First-principles data

Crystal; Symmetry; Case; Theory; Remark; Result
PdAuNiSn2; P3m1, No. 156; -; r2SCAN; -; cell volume per atom 18.2 Å³/atom
RbTlS; P3m1, No. 156; -; HSE06; -; "calculated width of the largest electronic gap close to E_F 2.136 eV; calculated HOMO-LUMO energy gap ΔE_HL 2.136 eV"
YS2; C2/m, No. 12; -; LDA; -; "calculated width of the largest electronic gap close to E_F 1.716 eV; calculated HOMO-LUMO energy gap ΔE_HL 1.716 eV"
SrPd4In6; I-42m; Ag substituting for Pd, 1 in 12; PET-OMat-S (machine-learned potential); -; substitutional energy 1.02 eV
stibnite Sb2S3; Pnma; Cd substituting for Sb (3-fold site), 1 in 16; LDA; doubtful: it includes the strain energy of another functional's geometry; substitutional energy 0.35 eV
CoSi4; P3121, No. 152; Ge incorporated on the Si sublattice (site 2 of 3), 1-in-24 replacement; HSE06; -; density of states within about 0.4 eV of the Fermi energy 0.178 states/eV per atom
HfAu5; C2/m, No. 12; (100) facet, film 8.8 angstroms in thickness; BEEF-vdW; doubtful: it includes the strain energy of another functional's geometry; surface energy per unit area 0.92 J/m^2
Sc2GeO5; I41/amd; -; HSE06; -; calculated band gap 4.49 eV
NbW; -; (111) film, about 7 Å thick, with Ta for the outermost Nb; PBEsol+DMFT; -; "max. long-lived d moment (PM state) 0.079 μB; maximum short-time (τ = 0) d-shell moment 1.696 μB; quasi-particle mass in units of the bare band mass 1.016"
TiPd2In; Fm-3m, No. 225; (110) facet, film 4.5 angstroms in thickness; r2SCAN; -; "mean NN distance 2.587 Å; distance between the top and bottom atomic planes of the slab 2.733 Å; minimum distance between any two atoms 2.500 Å"
Sc2Al3Ge2; C2/m, No. 12; -; PBEsol; -; calculated band gap 0.00 eV
TiMo5IrAg; Pmm2, No. 25; neutral Mo vacancy (site 1 of 3), 32-atom supercell; r2SCAN; -; density of states within about 0.4 eV of the Fermi energy 0.938 states/eV per atom
YPd3Au4; Immm, No. 71; -; PBEsol; -; density of states within about 0.2 eV of the Fermi energy 0.411 states/eV per atom
ordered In0.5Al0.5Se; C2/c, No. 15; (001) facet, film 17.2 angstroms in thickness; LDA; -; ionization potential (IP) 4.99 eV
NiFe; I41/amd; (110) surface, 9.9 Å film; BEEF-vdW; -; calculated band gap 0.00 eV
K2SrSnCl6; R3, No. 146; Ba incorporated on the K sublattice (site 2 of 2), 1-in-6 replacement; PBEsol; -; "total magnetization of the cell 1 μB; largest atomic spin magnetic moment 0.241 μB"